- hexagonal SnTi3, +2% biaxial strain parallel to (0001): DFT-PBEsol average volume per atom 18 Å^3/atom
- Au3Pt5 (R-3m): DFT-PBEsol heat of formation 0.0 eV/atom
- Tl2Co2Ir2ZrHf (P-4m2): PBEsol+DMFT largest paramagnetic-state d-shell local moment at long times 0.855 μB, largest instantaneous d-shell moment m_inst 1.568 μB, m*/m_band 2.553
- Ge2SnO4 (C2/m): DFT-PBEsol average volume per atom 14 Å^3/atom
- Co2LaB2 (I4/mmm), -1.5% [001] uniaxial strain: LAK DOS near E_F (about ±0.2 eV) 0.387 states/eV per atom
- YNa2SbTe4 (P2/m): N12-SX calculated E_g (direct) 1.762 eV, hole conductivity effective mass (directional harmonic mean) 0.294 m_0
- As3Al2N3P2 (Cm), fixed In3Al2N3P2 cell: DFT-HSE06 calculated E_gap 0.3 eV
- CoFe3 (Immm), +4.5% equibiaxial strain in (010), other strain components zero: MEAM (force field) strain-induced change in total energy 58.80 meV atom⁻¹, ⟨σ_∥⟩ (tension positive) 15.91 GPa
- Ti2IrPtNi2Tl2 (P-4m2): BLYP (remark: doubtful: it includes the strain energy of another functional's geometry) heat of formation -0.1 eV/atom
- Ru2Co3Ni (Pm), at 4.5 GPa: DFT-r2SCAN DOS near E_F (about ±0.4 eV) 1.016 states/eV per atom, spin polarization near E_F -26.41 %, largest atomic spin magnetic moment 1.918 μB
- CS2 (Cmce): r2SCAN+rVV10 heat of formation 0.2 eV/atom
- H2VO3 (C2/c), alternating spin-up and spin-down (001) planes: MGGAC largest atomic spin magnetic moment 1.044 μB
- Mo2ZrO8 (P-3m1), +1% [1-100] uniaxial strain: rev-vdW-DF2 (remark: doubtful) hole conductivity effective mass (directional harmonic mean) 2.957 m_0
- Co4MoHf5 (P4/mmm): MS-PBEl net spin moment 0.4 μ_B/atom
- Nb2PtS6 (P-1), C2/m atomic arrangement: r2SCAN+D3(BJ) cell length a 3.437 Å, lattice parameter b 6.611 Å, cell length c 8.277 Å, crystal density 5.432 g/cm^3, mean nearest-neighbour (NN) spacing 2.414 Å
- CoBaO2 (Cmme), +1.5% biaxial strain parallel to (010): DFT-r2SCAN net spin moment 0.0 μ_B/atom